C10H8CuN2O6PV in P-1 was studied in r2SCAN+rVV10, where its density of states effective mass for electrons equals 20 m₀, its conduction-band effective DOS at room temperature equals 2.3e+21 per cm³, its energy of the next same-spin conduction band above the lowest conduction band equals 0.42 eV, its valence-band density-of-states effective mass equals 18 m₀, its 300 K effective density of valence-band states N_V equals 1.9e+21 per cm³ and its energy offset ΔE to the next same-spin valence band equals 0.26 eV.
hexagonal Ga2ZnAu2 in P63/mmc was studied in r2SCAN, where its mean Au Bader volume equals 23.8 Å3, its mean Zn Bader volume equals 14.0 Å3 and its mean Ga Bader volume equals 15.7 Å3.
orthorhombic RuFeSc in Imma was studied in r2SCAN, where its volume equals 15.6 Å^3/atom.
CeMn3Cr4O12 in Im-3 was studied in r2SCAN+U, where its closest Mn–O contact distance equals 1.93 Å, its closest Cr–O contact distance equals 1.98 Å and its closest Ce–O contact distance equals 2.63 Å.
Within r2SCAN, LaAcCuS4 in P21/m is found to have a real part of the dielectric function at 633 nm of 6.3 and an imaginary part of the relative permittivity at 633 nm of 1.2.
Within r2SCAN+rVV10, monoclinic NbMn2S6 in C2/m is found to have a stiffness coefficient c44 of 40.7 GPa, a stiffness coefficient c55 of 36.5 GPa, a stiffness coefficient c66 of 27.7 GPa, a stiffness coefficient c15 of 12.5 GPa, a stiffness coefficient c25 of 6.0 GPa and a stiffness coefficient c35 of 33.5 GPa.
orthorhombic PdCaSrSi3 in Fmmm was studied in r2SCAN, where its real part of the dielectric function at 633 nm equals 4.2 and its imaginary part of the relative permittivity at 633 nm equals 13.
BaPd9Ge2 in I41/amd was studied in r2SCAN, where its worst-axis resistivity scaling figure of merit ρ_0 × λ equals 25.8 ×10⁻¹⁶ Ω m².
monoclinic Cr2AlTl2Se6 in C2/m was studied in r2SCAN, where its calculated E_gap with SO coupling equals 0.00 eV.
orthorhombic PtMnGe in Pnma was studied in r2SCAN, where its per-atom electron population of the occupied Ge(4p) states equals 3.1 and its occupied Ge 4p band center relative to the Fermi level equals -4.26 eV.
orthorhombic Rh2MnCr in Cmmm was studied in r2SCAN, where its magnetization M equals 0.00 μB per atom.
rhombohedral NpSc3Li4Te8 in R-3m was studied in r2SCAN+rVV10, where its closest Li–Te contact distance equals 2.90 Å, its closest Sc–Te contact distance equals 2.95 Å and its closest Np–Te contact distance equals 3.09 Å.
Within r2SCAN, orthorhombic Sn2RhSr in Cmcm is found to have a per-atom electron population of the occupied Rh(4d) states of 8.6, an occupied Rh 4d band center relative to the Fermi level of -2.34 eV, a per-atom electron population of the occupied Sn(5s) states of 1.5, an occupied Sn 5s band center relative to the Fermi level of -7.47 eV, a per-atom electron population of the occupied Sn(5p) states of 2.9 and an occupied Sn 5p band center relative to the Fermi level of -2.79 eV.
triclinic C20H11Br2NO2 in P-1 was studied in r2SCAN+rVV10, where its energy spacing of the two uppermost valence bands equals 0.10 eV.
Within r2SCAN+U+rVV10, monoclinic WOF3 in C2/m is found to have a closest W–O contact distance of 1.84 Å and a closest W–F contact distance of 1.87 Å.
cubic TiAu3Te4 in P-43m was studied in r2SCAN+rVV10, where its E_form equals -0.29 eV atom⁻¹.